Calculated properties

Formula & Space group & Case & Method & Intraband plasma energy ħω_p [eV] \\
\hline
tetragonal Pb$_{5}$Ca$_{2}$Si & P4/mmm, No. 123 & wavelength: 532, thickness: 10 & PBEsol, from the optical spectrum & 4.42 \\
Ag2VO4 & I-42m & - & r2SCAN+rVV10, from the optical spectrum & 2.18 \\
orthorhombic YTe$_{3}$ (yttrium tritelluride) & Cmcm, No. 63 & - & r2SCAN+rVV10, from the optical spectrum & 5.96 \\
LiAcSb2Te & P4/nmm & - & r2SCAN+rVV10, from the optical spectrum & 5.13 \\
KZr2CO2 & P-3m1 & wavelength: 633, thickness: 10 & r2SCAN, from the optical spectrum & 4.09 \\
trigonal AlCuLi & P3m1, No. 156 & - & r2SCAN, from the optical spectrum & 6.56 \\
cubic CdZr$_{2}$Te & Fm$\bar{3}$m, No. 225 & wavelength: 633, thickness: 10 & PBEsol, from the optical spectrum & 4.20 \\
orthorhombic Sn$_{4}$Mo$_{3}$Y$_{2}$ & Immm, No. 71 & wavelength: 250, thickness: 10 & r2SCAN, from the optical spectrum & 3.12 \\
tetragonal AgLi$_{4}$H$_{3}$ & I4mm, No. 107 & - & r2SCAN, from the optical spectrum & 3.65 \\
tetragonal Bi$_{7}$PdNa$_{8}$Sb$_{2}$ & P4/mmm, No. 123 & - & r2SCAN+rVV10, from the optical spectrum & 6.89 \\
Pt2In3Al & I-42d & wavelength: 633, thickness: 10 & PBEsol, from the optical spectrum & 7.09 \\
orthorhombic AlYGe & Cmcm, No. 63 & - & r2SCAN, from the optical spectrum & 4.20 \\
SrPd3Ga2 & P6/mmm & - & r2SCAN, from the optical spectrum & 4.99 \\
trigonal CdK$_{5}$As$_{2}$ & P$\bar{3}$m1, No. 164 & - & r2SCAN+rVV10, from the optical spectrum & 1.56 \\
Sr2C7P & P-1 & wavelength: 633, thickness: 10 & r2SCAN+rVV10, from the optical spectrum & 3.30 \\
Hf3Re & Immm & wavelength: 800, thickness: 10 & PBEsol, from the optical spectrum & 4.49 \\
cubic SnRhMg & F$\bar{4}$3m, No. 216 & - & r2SCAN, from the optical spectrum & 6.91 \\
tetragonal Hf$_{3}$Te$_{2}$ & I4/mmm, No. 139 & wavelength: 633, thickness: 10 & r2SCAN+D4, from the optical spectrum & 3.03 \\
L12 Zn$_{3}$Mn & - & - & r2SCAN, from the optical spectrum & 4.49 \\
tetragonal In$_{3}$MgBa & I$\bar{4}$m2, No. 119 & wavelength: 250, thickness: 10 & PBEsol, from the optical spectrum & 3.80 \\
hexagonal Hg$_{2}$BaNa$_{3}$ & P6/mmm, No. 191 & - & r2SCAN, from the optical spectrum & 3.92 \\
cubic Hg$_{2}$MgSr & Fm$\bar{3}$m, No. 225 & wavelength: 633, thickness: 10 & PBEsol, from the optical spectrum & 6.38 \\
tetragonal Pb$_{2}$TlSr & P4/mmm, No. 123 & wavelength: 532, thickness: 10 & PBEsol, from the optical spectrum & 6.35 \\
tetragonal IrTh$_{2}$C$_{2}$ & I4/mmm, No. 139 & - & r2SCAN, from the optical spectrum & 3.63 \\